{"compound": "Rb2CsTcO4", "space_group": "#82", "method": "MACE-MPA-0 (machine-learned potential)", "bulk modulus [GPa]": 22}
{"compound": "Li2CdSn", "space_group": "#216", "method": "DFT-HSE06", "bulk modulus [GPa]": 42}
{"compound": "Ti2MoB2", "space_group": "#127", "method": "DFT-PBEsol", "bulk modulus [GPa]": 233}
{"compound": "Mg2Pd", "space_group": "#164", "method": "DFT-PBEsol", "bulk modulus [GPa]": 71}
{"compound": "PtPdAgGa", "space_group": "#99", "method": "DFT-PBEsol", "bulk modulus [GPa]": 174}
{"compound": "Au3Cd2", "space_group": "#139", "method": "PET-OMAD-S (machine-learned potential)", "remark": "doubtful: it relaxed to a cell whose proportions differ from the given one's by over 8%", "bulk modulus [GPa]": 119}
{"compound": "Ta2Nb5", "space_group": "#166", "method": "MACE-MPA-0 (machine-learned potential)", "bulk modulus [GPa]": 172}
{"compound": "Ta3Co2Cu", "space_group": "#164", "method": "PET-OMat-S (machine-learned potential)", "bulk modulus [GPa]": 188}